Calculated properties

chalcopyrite AISe by HSE06 with spin–orbit coupling -> n_i at 600 K 1.8e+15 per cm³, n_i at 900 K 7.5e+16 per cm³
CuIn2AsTe2 [I-4m2] by HSE06 with spin–orbit coupling -> n_i at 300 K 2.8e+14 per cm³, n_i at 600 K 7.4e+16 per cm³, n_i at 900 K 6.8e+17 per cm³
ScAl2CON [R-3m] by HSE06 with spin–orbit coupling -> n_i at 600 K 3.6e+15 per cm³, n_i at 900 K 2e+17 per cm³
AgPbPr [P6_3mc, No. 186] by r2SCAN with spin–orbit coupling (remark: The undoped crystal's own electrons and holes change the coefficient by 10 μV/K or more up to 10²⁰ per cm³ at 300 K, up to 10²⁰ at 600 K and up to 10²⁰ at 900 K, and the second set's often at heavier doping and lower temperature too. Those values, of which some even have their sign reversed, hang on the overlap, and on giving electrons and holes the same relaxation time. r2SCAN can close a real gap. In the DFT code and without spin-orbit coupling, HSE06 gives these bands no gap) -> n_i at 300 K 2.3e+20 per cm³, n_i at 600 K 2.7e+20 per cm³, n_i at 900 K 3.4e+20 per cm³
Ir2Se4Zn [Fd-3m, No. 227] by r2SCAN with spin–orbit coupling (remark: The undoped crystal's own electrons and holes change the coefficient by 10 μV/K or more up to 10¹⁸ per cm³ at 600 K and up to 10¹⁹ at 900 K, and the second set's often at heavier doping and lower temperature too. Those values, of which some even have their sign reversed, hang on the gap, and on giving electrons and holes the same relaxation time. r2SCAN usually makes a gap too narrow. HSE06 gives these bands a gap of 1.59 eV) -> n_i at 600 K 5.3e+16 per cm³, n_i at 900 K 1.8e+18 per cm³
C2CoSc [P4/nmm, No. 129] by r2SCAN with spin–orbit coupling (remark: The undoped crystal's own electrons and holes change the coefficient by 10 μV/K or more up to 10²⁰ per cm³ at 300 K, up to 10²¹ at 600 K and up to 10²¹ at 900 K, and the second set's often at heavier doping and lower temperature too. Those values, of which some even have their sign reversed, hang on the overlap, and on giving electrons and holes the same relaxation time. r2SCAN can close a real gap) -> n_i at 300 K 1.8e+21 per cm³, n_i at 600 K 1.9e+21 per cm³, n_i at 900 K 2e+21 per cm³
MoO8V2 [C2/m, No. 12] by r2SCAN with spin–orbit coupling (remark: The undoped crystal's own electrons and holes change the coefficient by 10 μV/K or more up to 10²⁰ per cm³ at 300 K, up to 10²¹ at 600 K and up to 10²¹ at 900 K, and the second set's often at heavier doping and lower temperature too. Those values, of which some even have their sign reversed, hang on the gap, and on giving electrons and holes the same relaxation time. r2SCAN usually makes a gap too narrow. HSE06 gives these bands a gap of 0.82 eV) -> n_i at 300 K 6.8e+18 per cm³, n_i at 600 K 4e+19 per cm³, n_i at 900 K 8.6e+19 per cm³
tetragonal AgTe2Tm by r2SCAN with spin–orbit coupling (remark: The undoped crystal's own electrons and holes change the coefficient by 10 μV/K or more up to 10¹⁸ per cm³ at 900 K, and the second set's often at heavier doping and lower temperature too. Those values hang on the gap, and on giving electrons and holes the same relaxation time. r2SCAN usually makes a gap too narrow. In the DFT code and without spin-orbit coupling, HSE06 gives these bands a gap of 1.40 eV) -> n_i at 600 K 2.7e+15 per cm³, n_i at 900 K 1.6e+17 per cm³
CuAu-type copper indium ditelluride by HSE06 with spin–orbit coupling -> n_i at 300 K 1.6e+13 per cm³, n_i at 600 K 3.3e+16 per cm³, n_i at 900 K 5.8e+17 per cm³
mercury(II) telluride [F-43m, No. 216] by HSE06 with spin–orbit coupling -> n_i at 300 K 1.1e+18 per cm³, n_i at 600 K 3.6e+18 per cm³, n_i at 900 K 7.7e+18 per cm³
Ca3Cu2Zn2As4 [P-3m1] by r2SCAN with spin–orbit coupling (remark: The undoped crystal's own electrons and holes change the coefficient by 10 μV/K or more up to 10¹⁸ per cm³ at 300 K, up to 10¹⁹ at 600 K and up to 10²⁰ at 900 K, and the second set's often at heavier doping and lower temperature too. Those values hang on the gap, and on giving electrons and holes the same relaxation time. r2SCAN usually makes a gap too narrow. HSE06 gives these bands a gap of 0.61 eV) -> n_i at 300 K 2.2e+17 per cm³, n_i at 600 K 5.2e+18 per cm³, n_i at 900 K 2.2e+19 per cm³
InSbSe4 [P2/m, No. 10] by r2SCAN with spin–orbit coupling (remark: The undoped crystal's own electrons and holes change the coefficient by 10 μV/K or more up to 10²⁰ per cm³ at 300 K, up to 10²¹ at 600 K and up to 10²¹ at 900 K, and the second set's often at heavier doping and lower temperature too. Those values, of which some even have their sign reversed, hang on the overlap, and on giving electrons and holes the same relaxation time. r2SCAN can close a real gap. HSE06 gives these bands a gap of 0.11 eV) -> n_i at 300 K 1.4e+20 per cm³, n_i at 600 K 1.9e+20 per cm³, n_i at 900 K 2.8e+20 per cm³